DFT results

Measurements on SbSI (Pnma) find a smallest direct gap of 1.88 eV (paraelectric, along c, 298 K, E parallel to c, absorption edge). HSE06 with spin-orbit coupling gives paraelectric SbSI (based on the r²SCAN-rVV10 crystal structure) a calculated E$_{g}$ (direct) of 2.16 eV.